Calculated properties

crystal	symmetry	case	theory	remark	bulk modulus [GPa]
Cd2PtSn	Cmc2_1, #36	-	MACE-MPA-0 (machine-learned potential)	-	70
Ti2FeIr2PdTl2	P-4m2, #115	-	r²SCAN	-	190
TaTi2Si2C5	P3m1	-	r²SCAN	-	192
spinel cadmium gallate	Fd-3m, #227	pressure: 4 GPa	HSE	-	196
Cu4Se3	I4_1/amd, #141	-	MACE-MPA-0 (machine-learned potential)	-	48
CaCdV2O7	C2, #5	-	r²SCAN	-	86
VMnCoGe	P4mm, #99	-	GGA-PBEsol	-	237
Nb3Mn8Zn	P3m1, #156	-	PET-OMat-S (machine-learned potential)	-	190
Al4N2AsSb	Pmm2	-	GGA-PBEsol	-	98
Cs2LiCrF6	P-3m1, #164	-	SevenNet-l3i5 (machine-learned potential)	-	21
Be2Zn3Se2Te3	R3m	-	PET-OMat-S (machine-learned potential)	-	52
Bi2Sb4SeTe8	P3m1	-	PET-OMat-S+D3(BJ) (machine-learned potential)	-	33
Sc2In3YN6	P3m1, #156	-	r²SCAN	-	190
Ta4C5	I4/m, #87	-	SevenNet-l3i5 (machine-learned potential)	-	266
Co2Cu5	R-3m, #166	-	EAM (force field)	-	140
MgMn4SeTe4	R3m, #160	-	PET-OMat-S+D3(BJ) (machine-learned potential)	-	35
Mg4Pd3Cu	R-3m, #166	-	HSE	-	88
La2Ru2GaSi	P4mm	-	PET-OMat-S (machine-learned potential)	-	57
Co3AgAl4	P3m1	-	rVV10	-	116
ZnMnO2F2	Cmmm	-	rVV10	-	106
CrPd5Cu2	I4/mmm, #139	-	MACE-MPA-0 (machine-learned potential)	not the ground state	145
La2CuSi2	C2/m, #12	-	PET-OMAD-S (machine-learned potential)	-	74
ScPtAuAl	F-43m, #216	-	GGA-PBEsol	-	151
Ir3Ni3Cu	Cm	-	SevenNet-l3i5 (machine-learned potential)	-	257